First-principles data

Sr2Ir2Al [C2/c, monoclinic] by DFT (r2SCAN) => N(EF) with SOC 0.49 per eV per atom
Y7Pt2S2 [Imm2, orthorhombic] by DFT (r2SCAN) => N(EF) with SOC 0.69 per eV per atom, binding energy per atom relative to free atoms (SOC included) 5.37 eV/atom
Sr2NiRh3Sn4 [P-4m2, tetragonal] by DFT (r2SCAN) => N(EF) with SOC 0.68 per eV per atom
YCu4Au8 [I4/mmm, tetragonal] by DFT (r2SCAN) => N(EF) with SOC 0.30 per eV per atom
Rb5As2I2 [Cmce, orthorhombic] by r2SCAN+rVV10 => N(EF) with SOC 0.60 per eV per atom
Ba2CuAu6Ga [R-3m, rhombohedral] by DFT (r2SCAN) => N(EF) with SOC 0.37 per eV per atom
ordered Mg0.5Zn0.5Au [P4/mmm, tetragonal] by DFT (r2SCAN) => N(EF) with SOC 0.25 per eV per atom
Hf3Ni8Cu [R3m, rhombohedral] by DFT (r2SCAN) => N(EF) with SOC 0.73 per eV per atom, binding energy per atom relative to free atoms (SOC included) 5.29 eV/atom
PtAuIn [Pmc21, orthorhombic] by DFT (r2SCAN) => N(EF) with SOC 0.30 per eV per atom
TlCuUS4 [P21/m, monoclinic] by DFT (r2SCAN) => N(EF) with SOC 0.22 per eV per atom
HfZrIn2 [P4/mmm] by DFT (r2SCAN) => N(EF) with SOC 0.57 per eV per atom
Y5Pd2Sb [I4/mcm] by DFT (r2SCAN) => N(EF) with SOC 0.63 per eV per atom